Simulation summary

Calculations on BaCaGe [P63/mmc] with DFT-PBE yield an average volume per atom of 32.8 A^3/atom.
With DFT-r2SCAN, we obtain for Li2LaCu [Cmcm] an average volume per atom of 22.0 A^3/atom.
Calculations on La2Os2I [P6_3/mmc] with r2SCAN+rVV10 yield an average volume per atom of 28.6 A^3/atom.
Calculations on SiICl [P21/m] with r2SCAN+rVV10 yield an average volume per atom of 32.4 A^3/atom.